Simulation summary

[ωB97M-V/SMD//B3LYP-D4 with no outer waters and a literature proton hydration energy] reaction [Si(C6H4O2)2(OH)]⁻ + H2O ⇌ [Si(C6H4O2)2(OH)2]²⁻ + H⁺ in aqueous solution, ligand, in any protonation state: catecholate (remark: this method missed its lab check; the method's mean absolute error on like measurements is 4.1 log units): acid dissociation exponent at 25 °C = 13.5, standard reaction Gibbs energy at 25 °C = 77.3 kJ/mol
[RPBE//r2SCAN+rVV10] (010) facet of YF3, reaction Y(py)* + 3 F* → Y vacancy + YF3(py)(g) (py = pyridine) at a top Y atom (originally bonded to 8 F), 1.66 nm² surface cell (remark: not checked against measurements): etch product desorption energy = 2.52 eV
[B2GP-PLYP-D3(BJ)//ωB97X-D3(BJ)] the gas-phase dissociative ionization e⁻ + SiMe(OMe) → SiMe⁺ + OCH3 + 2 e⁻ (remark: not checked against measurements): 0 K thermochemical threshold energy = 11.67 eV
[HSE06 ΔSCF on r2SCAN geometries] diamond cubic Si [Fd-3m, #227], N at a substitutional site next to Sn at a substitutional site (N_Si–Sn_Si), charge +1, atom: N with 3 Si at 1.96 Å and 1 Sn at 2.41 Å, part of the defect (remark: such values missed their lab check; one k-point can split like atoms by about 0.3 eV): N 1s BE shift referenced to the nitrogen-on-silicon defect with charge -1 = 1.82 eV
[r²SCAN] amorphous InGaZnO4 (cooled at 270 K/ps), defect-free (remark: such values missed their lab check, which had only other elements; a learned potential made the glass): average magnitude of the ¹¹⁵In quadrupole coupling constant C_Q (mean of 8 melt-quenched structures) = 211 MHz, mean absolute C_Q(¹¹⁵In), min. of 8 quenched samples = 197 MHz, highest per-sample mean magnitude of the ¹¹⁵In nuclear quadrupole coupling constant C_Q across 8 quenched samples = 227 MHz, scatter (1σ) of the mean size of the quadrupole coupling C_Q of ¹¹⁵In (over 8 quenched samples) = 12 MHz
[transition-state theory on rev-vdW-DF2//r2SCAN+rVV10 (no better than guessing on published processes)] pristine Ru(0001) compared to a-Ta2O5 with a surface OH density of 4.7 per nm², initial uptake of (ethylcyclopentadienyl)(pyrrolyl)ruthenium with no inhibitor, precursor pressure of 10 Pa (remark: this method missed its lab check on sticking probabilities; first steps on ideal surfaces, not a film's selectivity; one patch of a glass that a learned potential made; the limits are for a further step that takes 1 s or no time; the slab has a lower form; this approach missed its lab check on selectivity; uptake on Ru(0001) may be too high; uptake on Ta2O5 may be too high): lower limit of log10 r_uptake(Ru(0001)) − log10 r_uptake(Ta2O5) at 250 °C = 0.0, lower limit of log10 r_uptake(Ru(0001)) − log10 r_uptake(Ta2O5) at 350 °C = 0.0, maximum log10 ratio of uptake rates, Ru(0001) over Ta2O5, at 250 °C (upper bound) = 2.1, maximum log10 ratio of uptake rates, Ru(0001) over Ta2O5, at 350 °C (upper bound) = 2.1
[DD-r2SCAN] wurtzite GaN [P63mc], K on Ga's site, net spin 2 μB at charge 0 and 1 μB at charge -1 (remark: the spin is unsure; from an extrapolated curve; such barriers missed their lab check, and real ones can be far lower): classical barrier for electron capture at charge state 0 (configuration-coordinate diagram) = 0.88 eV, ΔE_b for hole capture, q = -1 (classical, from potential energy curves along the configuration coordinate) = 0.34 eV
[r2SCAN+rVV10] initially clean AlN(10-10) with 3.2 adsorbed HBr molecules per nm², 0.93 nm² surface cell: number of broken back bonds per cell = 0.0
[rev-vdW-DF2] 2-atom Cu cluster on hydroxylated monoclinic HfO2(-111), with 2.3 terminal OH and 2.3 bridging OH per nm², most stable configuration found, no reaction with the surface (remark: the same calculation in r2SCAN+rVV10 missed its lab check): average adatom–adatom binding energy per atom of the cluster, isolated-adatom reference (positive = attractive) = 1.09 eV, ΔE for detaching one adatom to infinite separation on the surface = 2.17 eV, formation energy per atom relative to the bulk metal = 1.44 eV, cohesive energy per atom of the adsorbed cluster, including its bonding to the surface, vs. free atoms (positive = bound) = 2.15 eV
[scalar-relativistic MP2] scandium–arsenic neutral-atom pair in isolation, lowest potential curve found, separated-atom asymptote set to zero (remark: not checked against measurements; less sure, as one determinant describes the pair poorly): interaction energy at a separation of 1.3 Å = 30.47 eV
[PBE0-D3(BJ)//ωB97X-D3(BJ)] gaseous SiEtCl, name: chloro(ethyl)silicon (remark: this method's mean absolute error is over its lab check's limit): AEA = 1.00 eV
[r2SCAN+rVV10] AlN (wurtzite), Er content 50% of cation sites, zero external stress, random alloy modelled by one Al24Er24N48 SQS (remark: this method missed its lab check): ion-clamped dielectric constant perpendicular to c = 5.44, high-frequency dielectric constant parallel to the c axis = 5.62
[PBE0-D3(BJ)] gas-phase reaction Sc(dmamp)3 → Sc(dmamp)2 + dmamp, dmamp: 1-dimethylamino-2-methyl-2-propoxo (remark: not checked against measurements; the functionals disagree widely): bond dissociation enthalpy (BDE) at 298 K = 497.2 kJ/mol, ΔS(298 K, 1 bar) for the reaction = 241 J/(mol K)
[ωB97M-V//ωB97X-D3(BJ)] gaseous SiHEt2, name: diethylhydridosilicon: AEA = 1.11 eV
[rev-vdW-DF2] decomposition of surface-bound SiBr2CH3 to surface-bound CH3 and SiBr2 on silicon-terminated TaSi2(10-12) (remark: this method missed its lab check): forward barrier E_a,fwd, referenced to the adsorbed reactant = 0.91 eV
[LDA on r2SCAN geometries] AlP [F-43m, #216], intrinsic stacking fault (ISF) on (111): electron potential-energy step across the fault, towards the cation face = 0.061 eV
[binary-encounter-Bethe (BEB) theory on Hartree-Fock orbitals with an ωB97M-V threshold] gaseous InMe2(OH2), name: aquadimethylindium (remark: not checked against measurements): electron-impact ionisation rate coefficient for Maxwellian electrons at kT = 2 eV = 1.1e-15 m³/s, electron-impact ionisation rate coefficient for Maxwellian electrons at kT = 3 eV = 5.4e-15 m³/s, electron-impact ionisation rate coefficient for Maxwellian electrons at kT = 5 eV = 2.4e-14 m³/s, electron-impact ionisation rate coefficient for Maxwellian electrons at kT = 10 eV = 1e-13 m³/s
[r2SCAN with HSE06 band edges] orthorhombic ZrPbO3, Ca-for-Pb substitution (Ca_Pb), Wyckoff letter h, multiplicity 4, 8-fold coordinated by O, mean bond length 2.73 Å (remark: a charge may not be stable; may be too deep; the host's gap is unsure; the carriers probably lie mostly on the host's atoms; the carriers may be the host's own): transition level (2-/0) above E_v = 3.70 eV, transition level (2-/0) below E_c = 0.15 eV
[r2SCAN-D4//ωB97X-D3(BJ)] gas-phase abstraction from Al(CH3)3 by atomic hydrogen to form Al(CH2)(CH3)2 and H2: enthalpy change of the reaction at 298 K = -34.7 kJ/mol
[r2SCAN+rVV10] wurtzite GaN with Ca on 25% of the cation sites and Hf on 25% of the cation sites, stress-free, one quasi-random Ga24Ca12Hf12N48 cell, single domain: clamped-ion piezoelectric coefficient e33 = -0.70 C/m², piezoelectric tensor component e33, internal-displacement contribution = 2.69 C/m², unrelaxed-ion elastic constant C33 = 318 GPa
[r2SCAN on r2SCAN+rVV10 geometries] adsorbate-free Ir (111) facet, O atom (in C4CrO4; bonded to C; O-C 1.15 Å; one of 3 alike) of reacted Cr(CO)6 (split into C4CrO4 (on Ir) and 2 × CO (on Ir)), coverage 0.98 × 10¹⁴ cm⁻² (remark: other products may be lower): O Bader charge (ground state) = -1.15 e, atoms-in-molecules (AIM) charge on O with the core vacancy present and its charge counted = -0.73 e, Bader electrons gained by the adsorbate upon core-hole creation (overestimates the charge transfer) = 0.88, highest minus lowest initial-state O 1s core-level shift (CLS) among like atoms = 0.37 eV
[CCSD(T)//ωB97X-D3(BJ)] the gas-phase dissociative ionization e⁻ + (CF3)2CHOH → CF3CHOH⁺ + CF3 + 2 e⁻, parent molecule: hexafluoroisopropanol: 0 K thermochemical threshold energy = 12.07 eV
[r2SCAN+rVV10] α-cristobalite SiO2(101) surface with 4.9 single silanol groups per nm², band of the Hf-H stretch of HfH bonded to five C, N and O (one mode per cell) at the reacting site after the step O-Hf(C5H5)(NMe2)2* → O-HfH(C5H5)(NMe2)* + MeN=CH2 (earlier: HfCp(NMe2)3 binds at O-H and loses NMe2 as HNMe2), cell area 1.6 nm² (remark: not checked against measurements; the product may have lower forms): per-cell infrared absorption intensity for light polarized normal to the surface = 110 km/mol
[transition-state theory on r2SCAN+rVV10] bare (111) face of copper, MoCl5 adsorbed on a full inhibitor layer of ethanol (bound by EtOH → C2H5O* + ½ H2; 4.7 per nm²), 1.48 nm² supercell, gas pressure 10 Pa (remark: not checked against measurements; the inhibitors move aside, over an unknown barrier; with estimated vibrations): log10 of the equilibrium fractional coverage by the intact molecule at 400 °C, ignoring reactions = 0.0
[rev-vdW-DF2] decomposition of surface-bound MoOCl to surface-bound MoO and chlorine adatom on Mo(321) (remark: this method missed its lab check): forward barrier E_a,fwd, referenced to the adsorbed reactant = 0.11 eV
[r2SCAN+rVV10//rev-vdW-DF2] loss of one H atom from adsorbed CCHC to the surface, forming CCC* and H*, on Al-terminated Al3Ta(110) (remark: the same calculation in rev-vdW-DF2 missed its lab check): forward barrier E_a,fwd, referenced to the adsorbed reactant = 1.38 eV
[HSE06 on r2SCAN geometries] amorphous Ga-Zn oxide (Ga:Zn = 1:1), O atom (bonded to 1 Ga and 2 Zn; 3.01 Å from the defect) at interstitial H (charge -1; as a hydroxyl; nearest metals Ga at 2.3 Å, Zn at 2.5 Å, Zn at 2.8 Å, Zn at 2.9 Å and Zn at 3.0 Å) (remark: such values missed their lab check; a learned potential made the glass; metals trap two of the electrons, and in HSE06 such forms are almost never as stable as charge +1; includes a lasting rearrangement of the glass): ¹⁷O QCC (C_Q) = 5.15 MHz
[transition-state theory with Eckart tunneling on ωB97M-V//ωB97X-D3(BJ)] the gas-phase protolysis SiHCl3 + N2H4 → SiHCl2NHNH2 + HCl (remark: this method missed its lab check on rates): log₁₀ of the second-order rate constant (cm³ molecule⁻¹ s⁻¹) in the infinite-pressure limit at 100 °C = -20.0, log₁₀ of the second-order rate constant (cm³ molecule⁻¹ s⁻¹) in the infinite-pressure limit at 200 °C = -18.8, log₁₀ of the second-order rate constant (cm³ molecule⁻¹ s⁻¹) in the infinite-pressure limit at 300 °C = -18.0, log₁₀ of the second-order rate constant (cm³ molecule⁻¹ s⁻¹) in the infinite-pressure limit at 400 °C = -17.4
[rev-vdW-DF2] the reaction Ni(acac)* → Ni* + acac* on Al/Ni-terminated NiAl(110) precovered with 12.8 Al per nm², 0.94 nm² cell, acac: acetylacetonate (remark: this method missed its lab check on clean surfaces' barriers; an adsorbed state may be short-lived): forward barrier E_a,fwd, referenced to the adsorbed reactant = 0.10 eV
[r²SCAN] Si4O5N2/Si(001), Si dangling bond (backed by three Si, a model of the Pb1 centre) with B in place of the Si near the interface, Si side of interface 2, d = 1.1 Å (remark: one site in one model; one charge is only metastable; the same calculation in HSE06 missed its lab check): thermodynamic transition level ε(0/-1) relative to the Si valence band maximum = 0.82 eV
[ωB97M-V//ωB97X-D3(BJ)] dissociative electron ionisation of an isolated NbF2Cl2 molecule into NbFCl2⁺, atomic fluorine and 2 outgoing electrons (remark: not checked against measurements): 0 K thermochemical threshold energy = 13.81 eV
[PBE0-D3(BJ)//ωB97X-D3(BJ)] dissociative electron ionisation of an isolated TiCl2(OH) molecule into TiCl(OH)⁺, atomic chlorine and 2 outgoing electrons (remark: not checked against measurements): 0 K thermochemical threshold energy = 12.07 eV